Computed values

r²SCAN+rVV10//rev-vdW-DF2 gives SiHI_ads on molybdenum (321) (remark: the same calculation in rev-vdW-DF2 missed its lab check; some starts fell apart, so it may be short-lived) a formation energy relative to SiH4(g), HI(g) and H2(g) of -2.74 eV.
r²SCAN+rVV10//rev-vdW-DF2 predicts that SiBr2I adsorbed on the Si-terminated TiSi(210) surface (b < c < a) (remark: the same calculation in rev-vdW-DF2 missed its lab check; some starts fell apart, so it may be short-lived) has a formation energy with HBr(g), SiH4(g), HI(g) and H2(g) as reference species of -4.27 eV.
r²SCAN+rVV10//rev-vdW-DF2 predicts that CH3CH_ads on iridium (111) (remark: the same calculation in rev-vdW-DF2 missed its lab check) has a formation energy (reference species: CH4(g), H2(g)) of 1.15 eV.
r2SCAN gives interstitial O near the interface of amorphous Al2O3 on amorphous InGaZn4O7 (0.6 Å into the amorphous InGaZn4O7 from interface 2, bonded to 1 In + 1 O + 1 Zn at charge 0, bonded to 1 Al + 2 In + 1 Zn at charge -2, Fermi level at the VBM of amorphous InGaZn4O7, against O2 molecules) (remark: one site in one model; not checked against measurements) a formation energy (q = 0) of 0.52 eV.
RPBE//rev-vdW-DF2 gives Ni(acac) adsorbed on Si-terminated NiSi2(111) (acac: acetylacetonate) (remark: the same calculation in rev-vdW-DF2 missed its lab check) a formation energy relative to Ni(s), CH4(g), H2O(g) and H2(g) of 5.50 eV.
HSE06 gives one added water molecule (whole or as two hydroxyls) in amorphous Ga-Zn oxide (Ga:Zn = 1:2) (at a site beside a void where it rests at charge 0 as two hydroxyls, with O bonded to Ga at 1.87 Å, Zn at 1.98 Å, and O bonded to Zn at 1.95 Å, Zn at 2.03 Å, Zn at 2.05 Å, Fermi level at the conduction band minimum, against water vapour) (remark: a learned potential made the glass; not checked against measurements, and a related check on crystals missed; without dispersion; one site in one model; includes a lasting rearrangement of the glass) a defect formation energy, q = 0 of -1.73 eV.
HSE06 (relaxed in HSE06) predicts that interstitial O in amorphous In-Ga-Zn oxide (In:Ga:Zn = 1:1:2) (at a site where it rests at charge 0 as a peroxide ion, with O bonded to Zn at 1.98 Å, In at 2.30 Å, In at 2.33 Å, and O bonded to Zn at 2.05 Å, Zn at 2.30 Å, Fermi level at the conduction band minimum, against ½O2) (remark: a learned potential made the glass; not checked against measurements, and a related check on crystals missed; one site in one model) has a defect formation energy, q = 0 of 0.96 eV, a defect formation energy, q = -1 of -0.17 eV and a defect formation energy, q = -2 of -1.76 eV.
HSE06 gives H interstitial in amorphous In-Ga-Zn-O (In:Ga:Zn = 1:1:4) (mean over sites, Fermi level at the conduction band minimum, against ½H2) (remark: a learned potential made the glass; not checked against measurements; some of its traps are shallow in r2SCAN, and may ionise in a larger cell) a defect formation energy, q = -1 of 0.57 eV.